DFT results

tetragonal Nb-Ir-Ni-Zn compound NbIrNiZn (I$\bar{4}$m2, no. 119) | PBEsol+DMFT | maximum dynamically screened moment of a d shell in the paramagnetic state: 0.102 μ_B | largest instantaneous d-electron local moment: 1.719 μ_B | QP mass enhancement: 1.225
tetragonal Ni-Al compound Ni$_7$Al (I4/mmm, no. 139), biaxially strained by +0.75% in the (100) plane | PBEsol+DMFT | maximum dynamically screened moment of a d shell in the paramagnetic state: 0.281 μ_B | largest instantaneous d-electron local moment: 1.041 μ_B | QP mass enhancement: 1.973
marcasite-type RuAs$_2$ (Pnnm, no. 58), +2% axial strain in the [001] direction | PBEsol+DMFT | maximum dynamically screened moment of a d shell in the paramagnetic state: 0.069 μ_B | largest instantaneous d-electron local moment: 1.427 μ_B
monoclinic Ti$_2$Zr$_2$N$_3$ (titanium zirconium nitride) (C2/m, no. 12) | PBEsol+DMFT | maximum dynamically screened moment of a d shell in the paramagnetic state: 0.050 μ_B | largest instantaneous d-electron local moment: 1.440 μ_B | QP mass enhancement: 1.068
tetragonal SrCo$_2$GeP (I4mm, no. 107) | PBEsol+DMFT | maximum dynamically screened moment of a d shell in the paramagnetic state: 0.136 μ_B | largest instantaneous d-electron local moment: 1.390 μ_B | QP mass enhancement: 1.239
L21 ZrPd$_2$Al, biaxially strained by +1% in the (001) plane | PBEsol+DMFT | maximum dynamically screened moment of a d shell in the paramagnetic state: 0.004 μ_B | largest instantaneous d-electron local moment: 0.776 μ_B | QP mass enhancement: 1.015
L12 Ni3Ge (Pm-3m) | PBEsol+DMFT | maximum dynamically screened moment of a d shell in the paramagnetic state: 0.083 μ_B | largest instantaneous d-electron local moment: 1.004 μ_B | QP mass enhancement: 1.556
rhombohedral TiAlO3 (R-3, rhombohedral) | PBEsol+DMFT | maximum dynamically screened moment of a d shell in the paramagnetic state: 0.623 μ_B | largest instantaneous d-electron local moment: 1.361 μ_B | QP mass enhancement: 2.178
inverse Heusler Ti$_2$CoGe | PBEsol+DMFT | maximum dynamically screened moment of a d shell in the paramagnetic state: 1.210 μ_B | largest instantaneous d-electron local moment: 1.955 μ_B
Nb6AlSn (Pm-3) | PBEsol+DMFT | maximum dynamically screened moment of a d shell in the paramagnetic state: 0.163 μ_B | largest instantaneous d-electron local moment: 1.744 μ_B | QP mass enhancement: 1.131
CoBiS (Pmn21), +2.25% biaxial strain in the (010) plane, other dimensions held | PBEsol+DMFT | maximum dynamically screened moment of a d shell in the paramagnetic state: 0.228 μ_B | largest instantaneous d-electron local moment: 1.410 μ_B | QP mass enhancement: 1.512
MnFe2Si (Fm-3m), +0.8% biaxial strain in the (110) plane | PBEsol+DMFT | maximum dynamically screened moment of a d shell in the paramagnetic state: 2.677 μ_B | largest instantaneous d-electron local moment: 3.021 μ_B
tetragonal Cr-Ni compound CrNi$_5$ (P4/mmm, no. 123) | PBEsol+DMFT | maximum dynamically screened moment of a d shell in the paramagnetic state: 0.491 μ_B | largest instantaneous d-electron local moment: 2.118 μ_B | QP mass enhancement: 1.960
orthorhombic Mg-Ti-Pt compound MgTi$_2$Pt$_2$ (Immm, no. 71) | PBEsol+DMFT | maximum dynamically screened moment of a d shell in the paramagnetic state: 0.392 μ_B | largest instantaneous d-electron local moment: 1.662 μ_B | QP mass enhancement: 1.377
tetragonal MgMnO$_2$ (magnesium manganese oxide) (P4/mmm, no. 123) | PBEsol+DMFT (remark: not the ground state) | maximum dynamically screened moment of a d shell in the paramagnetic state: 4.827 μ_B | largest instantaneous d-electron local moment: 4.844 μ_B
orthorhombic V-W-Al compound VWAl (Cmcm, no. 63) | PBEsol+DMFT | maximum dynamically screened moment of a d shell in the paramagnetic state: 0.120 μ_B | largest instantaneous d-electron local moment: 1.787 μ_B | QP mass enhancement: 1.130
tetragonal Pd-Au compound Pd$_2$Au (I4/mmm, no. 139) | PBEsol+DMFT | maximum dynamically screened moment of a d shell in the paramagnetic state: 0.094 μ_B | largest instantaneous d-electron local moment: 0.682 μ_B | QP mass enhancement: 1.175
orthorhombic MgCuO2 (Cmme, orthorhombic) | PBEsol+DMFT | maximum dynamically screened moment of a d shell in the paramagnetic state: 0.869 μ_B | largest instantaneous d-electron local moment: 0.939 μ_B
tetragonal FeNi$_2$HgN (iron nickel mercury nitride) (P4/mmm, no. 123) | PBEsol+DMFT | maximum dynamically screened moment of a d shell in the paramagnetic state: 2.152 μ_B | largest instantaneous d-electron local moment: 2.485 μ_B
hexagonal Ti$_4$GePN$_2$ (P$\bar{6}$m2, no. 187) | PBEsol+DMFT | maximum dynamically screened moment of a d shell in the paramagnetic state: 0.092 μ_B | largest instantaneous d-electron local moment: 1.554 μ_B | QP mass enhancement: 1.161
hexagonal close-packed Pd | PBEsol+DMFT | maximum dynamically screened moment of a d shell in the paramagnetic state: 0.141 μ_B | largest instantaneous d-electron local moment: 0.735 μ_B | QP mass enhancement: 1.313
orthorhombic Mo-Ru compound Mo$_5$Ru$_3$ (Cmmm, no. 65) | PBEsol+DMFT | maximum dynamically screened moment of a d shell in the paramagnetic state: 0.156 μ_B | largest instantaneous d-electron local moment: 1.786 μ_B | QP mass enhancement: 1.162
tetragonal Ti-Nb-Mn compound TiNbMn$_2$ (P4/mmm, no. 123) | PBEsol+DMFT | maximum dynamically screened moment of a d shell in the paramagnetic state: 0.286 μ_B | largest instantaneous d-electron local moment: 1.914 μ_B | QP mass enhancement: 1.372
PdCo3GeSi3 (R3) | PBEsol+DMFT | maximum dynamically screened moment of a d shell in the paramagnetic state: 0.096 μ_B | largest instantaneous d-electron local moment: 1.336 μ_B | QP mass enhancement: 1.243
Sc2TiCu3 (Cmmm) | PBEsol+DMFT | maximum dynamically screened moment of a d shell in the paramagnetic state: 0.620 μ_B | largest instantaneous d-electron local moment: 1.752 μ_B | QP mass enhancement: 1.294
rhombohedral La-Ru-Fe compound La$_2$Ru$_3$Fe (R$\bar{3}$m, no. 166) | PBEsol+DMFT | maximum dynamically screened moment of a d shell in the paramagnetic state: 2.206 μ_B | largest instantaneous d-electron local moment: 2.578 μ_B
hexagonal Ti-Bi compound Ti$_3$Bi (P6$_3$/mmc, no. 194) | PBEsol+DMFT | maximum dynamically screened moment of a d shell in the paramagnetic state: 0.398 μ_B | largest instantaneous d-electron local moment: 1.719 μ_B | QP mass enhancement: 1.407
tetragonal PdSi$_2$ (palladium silicide) (I4/mcm, no. 140) | PBEsol+DMFT | maximum dynamically screened moment of a d shell in the paramagnetic state: 0.008 μ_B | largest instantaneous d-electron local moment: 0.794 μ_B | QP mass enhancement: 1.010
AgAuNi10 (C2/m) | PBEsol+DMFT | maximum dynamically screened moment of a d shell in the paramagnetic state: 0.372 μ_B | largest instantaneous d-electron local moment: 1.034 μ_B | QP mass enhancement: 2.459
TaNi2As2 (P-3m1) | PBEsol+DMFT | maximum dynamically screened moment of a d shell in the paramagnetic state: 0.032 μ_B | largest instantaneous d-electron local moment: 0.977 μ_B | QP mass enhancement: 1.146
orthorhombic CuSiO$_3$ (Pmma, no. 51), +1.5% axial strain in the [010] direction | PBEsol+DMFT (remark: not the ground state) | maximum dynamically screened moment of a d shell in the paramagnetic state: 0.859 μ_B | largest instantaneous d-electron local moment: 0.938 μ_B
cubic Co-Fe-Ru compound Co$_4$FeRu$_3$ (Im$\bar{3}$m, no. 229) | PBEsol+DMFT | maximum dynamically screened moment of a d shell in the paramagnetic state: 2.633 μ_B | largest instantaneous d-electron local moment: 2.849 μ_B